DFT results

Crystal  Space group  System  Functional  Remark  Result
ZnTe  -  bismuth on the zinc site (Bi_Zn)  DD-RSH-CAM  -  distance between Bi and its nearest neighbor Zn in the -3 charge state 2.67 Å; distance of the Bi atom from the lattice site, charge -3 1.80 Å
amorphous Ga-Zn oxide (Ga:Zn = 2:1)  -  Ga atom (bonded to 4 O; 3.66 Å from the defect) at an O vacancy (charge 0; the missing O was bonded to 3 Ga; nearest metals Ga at 1.4 Å, Ga at 2.2 Å, Ga at 2.8 Å, Zn at 3.3 Å and Ga at 3.3 Å)  r2SCAN meta-GGA  such values missed their lab check; a learned potential made the glass  NQCC C_Q for Ga-71 -10.2 MHz; electric field gradient asymmetry parameter 0.74
2H-phase MoSe2 (P63/mmc) with 2.08% F-for-Se substitution (dopant concentration 6.7×10²⁰ cm⁻³)  -  3D bulk layered phase, charge-neutral ordered dopants, undoped r2SCAN+rVV10 cell, dopant site with only a mirror plane (m), no spin-orbit  LAK on r2SCAN+rVV10 geometries  not checked against measurements; another form is close in energy, and other methods may prefer it  magnetic moment per dopant atom 1 μ_B; site-projected magnetic moment of F 0.04 μ_B; magnetic moment on the nearest neighbors of F 1.02 μ_B
bare (0001) face of Ru  -  one impact of a neutral 35 eV Ar atom, incident perpendicular to a 0 K slab, targeted 0.1 Å from the uppermost Ru atom, undeflected path passing 0.10 Å from a top Ru atom and 1.48 Å from one 2.0 Å below the top, depths positive below and negative above the uppermost host atom  r2SCAN molecular dynamics  one trajectory, not a mean  r(projectile–nearest atom) at t = 1 fs 4.12 Å; r(projectile–nearest atom) at t = 6 fs 3.47 Å; r(projectile–nearest atom) at t = 11 fs 2.82 Å; r(projectile–nearest atom) at t = 16 fs 2.17 Å; r(projectile–nearest atom) at t = 21.4 fs 1.55 Å; r(projectile–nearest atom) at t = 25.1 fs 1.40 Å
4H-SiC  P63mc  F on C's site next to Ge on Si's site, in its lowest form at each charge  r2SCAN meta-GGA  not checked against measurements  Ω_rel at q = 0 8.8 Å3; biaxial strain coefficient of the formation energy, (001) plane, tensile strain positive, charge state q = 0 -102 meV/%; dE_f/dε for uniaxial stress ∥ [100] (ε > 0 in tension, q = 0, min. over orientations) -101 meV/%; maximum ∂E_form/∂ε over orientations, uniaxial tension along [100] with lateral relaxation, charge state 0 75 meV/%
amorphous In2O3  -  In atom (bonded to 6 O; 3.11 Å from the defect) at interstitial H (charge -1; as a hydroxyl; nearest metals In at 2.3 Å, In at 2.6 Å, In at 2.7 Å, In at 2.9 Å and In at 3.0 Å)  HSE06 on r2SCAN geometries  such values missed their lab check, which had only other elements; a learned potential made the glass; metals trap two of the electrons, and in HSE06 such forms are almost never as stable as charge +1; includes a lasting rearrangement of the glass  ¹¹⁵In quadrupole coupling C_Q (eQV_zz/h) 163 MHz
polar orthorhombic (Pca21) HfO2 with Si on 3.12% of the cation sites and Ce on 3.12% of the cation sites  -  stress-free, one quasi-random Hf30SiCeO64 cell, uniform polarization reversal through the tetragonal structure  r2SCAN+rVV10  this method missed its lab check; the tetragonal structure is distorted; real films switch at far lower fields  homogeneous-switching coercive field from the path's steepest slope, forward 13.1 MV/cm; intrinsic E_c from the steepest slope of the path (backward) 12.4 MV/cm
Si/Ti-terminated TiSi(210) with one Si atom 0.7 Å below the surface replaced by Ga  -  cell axes ordered b < c < a  r2SCAN+rVV10 on rescaled rev-vdW-DF2 geometries  the same calculation in rev-vdW-DF2 missed its lab check on pure metals  ΔE_sub (Ga from GaH3(g) − 3/2 H2(g), Si to Si(s)) -0.94 eV; seg. energy (ref. like site at depth 5.0 Å, negative favors this site) 0.05 eV
Co(CO)(NO)* dissociation into Co(NO)* and CO* on the Al/Co-terminated CoAl(110) surface  -  -  harmonic transition-state theory on optB88-vdW//rev-vdW-DF2  the same calculation in rev-vdW-DF2 missed its lab check on barriers; a ligand is bound by another atom than usual  lg(k_fwd/s⁻¹) at 200 °C 11.1; lg(k_fwd/s⁻¹) at 300 °C 11.7; lg(k_fwd/s⁻¹) at 400 °C 12.1
oxygen vacancy near the interface between a HfO2/SiO2 stack and Si0.75Ge0.25(001) strained to the silicon lattice  -  2.6 Å into the amorphous SiO2 from interface 1, the upper (001) face of Si0.75Ge0.25 against SiO2, total charge 0, reaction: among the atoms of Si-Si + HF, a step that breaks F-H and forms Hf-O, O-Hf, Si-H and Si-F  r2SCAN meta-GGA  one path at one site in one model; the reactants have a lower arrangement; not checked against measurements  energy of reaction (final minus initial state) -3.76 eV
regular network Al-O bond near the interface of a-SiO2 with an a-Al2O3 overlayer  -  0.1 Å into the amorphous Al2O3 from interface 2, total charge 0, reaction: Al-O + H2 → Al-H + H-O  HISS  one path at one site in one model; the bonds that change differ from those named; more than one step, with one saddle converged; not checked against measurements  forward activation energy 2.06 eV; activation energy of the reverse reaction 1.19 eV
alpha-quartz SiO2  P3_221  germanium on the silicon site complexed with a native oxygen interstitial (Ge_Si–O_i), most stable geometry for each charge state  HSE06 hybrid DFT  not checked against measurements  (0/1-) thermodynamic transition level above the valence band edge 3.88 eV; pressure coefficient of the (0/-1) charge transition level with respect to the valence band edge -21 meV/GPa; d[E_C − ε(0/-1)]/dP 126 meV/GPa
Ga3AlP4  P-43m  Sc on Ga's site, an ordered alloy, with the pure elements as reservoirs  rev-vdW-DF2 with HSE06 band edges  not checked against measurements  formation energy (E_F = E_g/2) -0.40 eV; thermodynamically stable charge state at E_F = E_VBM + E_g/2 0.00 e
the aqueous reaction SiH3(NH2) + H2O → SiH2(OH)(NH2) + H2  -  undissociated molecules at 1 mol/L in pure water, no explicit solvent  PBE0-D3(BJ)/SMD//B3LYP-D4  checked against only a few measurements  reaction Gibbs energy Δ_rG at 25 °C -74.5 kJ/mol
monoclinic HfO2  -  rhodium on the hafnium site (Rh_Hf), charge state -2, total spin 1/2, approximate point group C1  DD-PBE0 on HSE06 geometries  -  integrated spin density summed over all Hf sites 0.01 electrons; integrated spin density summed over all O sites 0.18 electrons; integrated spin density summed over all Rh sites 0.81 electrons
freestanding ZrO2 membrane with (100) faces and 6 cation layers, derived from the polar oIII polymorph (Pca2_1)  -  polar axis: c, supercell: 1×2 (51 Å²), surfaces: bare, defects per supercell: 2 Sc_Zr + 1 V_O, dopant position: outermost cation layer  LDA on r2SCAN+rVV10 geometries  not checked against measurements; the doped film is only metastable  Sc doping energy relative to bixbyite Sc2O3 as reactant and monoclinic ZrO2 as product -0.139 eV per Sc; doping-induced change in the vacuum level difference (dopant-side surface minus opposite surface) -0.27 eV